{"formula": "bismuth oxysulfide(100) slab", "sg": "Pnnm, #58", "case": "3.8 Å slab", "xc": "r²SCAN", "ionization energy [eV]": 5.15}
{"formula": "Mg2Cd3STe4", "sg": "R3m", "case": "(11-20) surface, 8.9 Å film", "xc": "rSCAN", "ionization energy [eV]": 5.79}
{"formula": "WSSe", "case": "free-standing 2D crystal", "xc": "vdW-DF-cx", "ionization energy [eV]": 5.68}
{"formula": "BaSrCdPBi(100) slab", "sg": "Cmc21, #36", "case": "4.6 Å slab", "xc": "GGA-PBEsol", "ionization energy [eV]": 3.23}
{"formula": "BaAs3(001) slab", "sg": "P21/c, #14", "case": "8.5 Å slab", "xc": "HSE06", "ionization energy [eV]": 3.99}
{"formula": "Zn2NI", "sg": "Pnma", "case": "(001) surface, 11.8 Å film", "xc": "HSE06", "ionization energy [eV]": 6.70}
{"formula": "Cs2MgCl4", "sg": "I4/mmm", "case": "(100) surface, 7.6 Å film", "xc": "r²SCAN", "ionization energy [eV]": 5.83}
{"formula": "sphalerite-type cadmium selenide(110) slab", "case": "4.3 Å slab", "xc": "r2SCAN+rVV10", "ionization energy [eV]": 5.99, "observed": "CdSe (phase not stated): ionisation energy = 6.62 eV (single crystal, (110) face, 1x1 surface)"}